Calculated properties

Task: estimate the HSE06 + Boltzmann transport with a constant mean free path result for La2BiO2 [I4/mmm, no. 139] (r2SCAN-relaxed structure) (remark: the same calculation in r2SCAN missed its lab check; so anisotropic that a polycrystal's value can lie far from the mean; numerically unsure, as it hardly conducts in one direction).
Answer: apparent carrier density from the size of the mean Hall coefficient at 295 K 1.95 ×10²² cm⁻³

Task: estimate the LAK + Boltzmann transport with a constant mean free path result for Mg [I4/mmm, no. 139] (r2SCAN-relaxed structure) (remark: the same calculation in r2SCAN missed its lab check; in the main functional it relaxed into a higher symmetry; the lattice has imaginary phonons at 295 K in one or more functionals).
Answer: apparent carrier density from the size of the mean Hall coefficient at 295 K 23.2 ×10²² cm⁻³ and Hall mobility at 295 K per nm of mean free path 0.326 cm²/(V s)

Q: What does PBEsol + Boltzmann transport with a constant mean free path give for BaAu2In2 [Pnma, no. 62] (r2SCAN cell and atomic positions, with c > a > b) (remark: the same calculation in r2SCAN missed its lab check; so anisotropic that a polycrystal's value can lie far from the mean)?
A: The apparent carrier density from the size of the mean Hall coefficient at 295 K is 2.06 ×10²² cm⁻³ and the Hall mobility at 295 K per nm of mean free path is 1.53 cm²/(V s).

Q: What does LAK + Boltzmann transport with a constant mean free path give for BaAu2Sn2 [P4/nmm, no. 129] (r2SCAN-relaxed structure) (remark: the same calculation in r2SCAN missed its lab check; so anisotropic that a polycrystal's value can lie far from the mean)?
A: The apparent carrier density from the size of the mean Hall coefficient at 295 K is 3.09 ×10²² cm⁻³ and the Hall mobility at 295 K per nm of mean free path is 1.27 cm²/(V s).